{"formula": "AlB2-type yttrium diboride", "case": "B vacancy diffusion, path: the easiest", "xc": "r2SCAN on a learned potential's paths", "migration barrier [eV]": 2.58}
{"formula": "GaAs", "case": "P migration by the interstitial mechanism, zinc-blende, charge -1", "xc": "HSE", "migration barrier (in all three dimensions) [eV]": 0.91}
{"formula": "paramontroseite vanadium dioxide (001)", "case": "outermost layer O, subsurface O and V", "xc": "r²SCAN", "surface energy [J/m²]": 0.53}
{"formula": "Rh₁.₅Fe₀.₅MnAl", "sg": "No. 225", "case": "configurationally random alloy", "xc": "r²SCAN", "mixing energy [meV/atom]": 26.7, "interaction parameter [eV per shared site]": 0.284, "net spin moment [μB/atom]": 0.00, "density [g/cm³]": 8.20, "volume above Vegard's law [%]": -0.9}
{"formula": "BeZn₃Te₄ (102)", "sg": "No. 121", "case": "outermost layer Te, subsurface Zn₃BeTe₂", "xc": "r2SCAN+rVV10", "outer atoms move out from slab middle (Te) [Å]": 0.19}
{"formula": "Al₁.₇₅V₀.₂₅O₃", "sg": "No. 167", "case": "configurationally random alloy", "xc": "HSE", "calculated band gap [eV]": 3.40}
{"formula": "BeZnSe₂ (30-1)", "sg": "No. 8", "case": "outermost layer Zn₂Be₂Se₃, subsurface Se, from the bulk band edges", "xc": "r²SCAN", "ionization energy [eV]": 6.00}
{"formula": "Bi3In5S12", "sg": "C2/m", "case": "interstitial S, in the growth that favours it most", "xc": "r2SCAN with HSE06 band edges", "remark": "further charges may be stable", "formation energy with Fermi level in mid gap [eV]": 0.69}
{"formula": "ZnLa₂BaS₅ (112)", "sg": "No. 140", "case": "outermost layer a half-occupied layer of Zn₂S₂, subsurface S, from the bulk band edges", "xc": "r²SCAN", "electron affinity [eV]": 3.76}
{"formula": "IrMg₆ (001)", "sg": "No. 63", "case": "outermost layer a half-occupied layer of Mg, subsurface Mg", "xc": "r²SCAN", "tensile surface stress averaged over directions [N/m]": 1.4}
{"formula": "AuSb₂F₁₂ (001)", "sg": "No. 2", "case": "outermost layer F, subsurface F and SbF", "xc": "r2SCAN+rVV10", "moment within spheres of topmost atoms (Au) [μB]": 0.62}
{"formula": "3R-copper scandium oxide", "case": "substitutional Zr on the Sc site (ZrSc)", "xc": "DD-RSH-CAM", "transition level above valence band (+1/-1) [eV]": 3.54, "transition level below conduction band (+1/-1) [eV]": 1.07}